Task: estimate the PET-MAD-S 1.6 (machine-learned potential) result for SnSi4C5 (space group R3m) (-0.75% biaxial strain in the (10-10) plane).
Answer: energy relative to the unstrained cell 1.921 meV/atom and mean in-plane stress, positive in tension -3.629 GPa

Task: estimate the PET-OMAD-S (machine-learned potential) result for KAg3Se2 (space group C2/m) (+3% biaxial strain in the (010) plane, other dimensions held).
Answer: energy relative to the unstrained cell 8.453 meV/atom and mean in-plane stress, positive in tension 1.788 GPa

Q: What does DFT-LDA give for ilmenite CdSnO3 (-1.5% uniaxial strain along [0001])?
A: The energy relative to the unstrained cell is 1.241 meV/atom and the uniaxial stress, positive in tension is -1.939 GPa.

Q: What does PET-OMat-S (machine-learned potential) give for cuprite Cu2O (+1.5% uniaxial strain along [111])?
A: The energy relative to the unstrained cell is -0.142 meV/atom and the uniaxial stress, positive in tension is -0.984 GPa.